When hexagonal CoMoN$_2$ (P6$_3$/mmc) is calculated with r²SCAN, the volume is 9.5 A^3/atom. When hexagonal Be$_3$ScN$_3$ (P6$_3$/mmc) is calculated with LAK, the volume is 8.2 A^3/atom. We ran r2SCAN+rVV10 on Cs5BiH2 (Cmmm) and found that its volume is 41.5 A^3/atom. When trigonal CoZrRuO$_6$ (P312) is calculated with r2SCAN+U, the volume is 10.7 A^3/atom.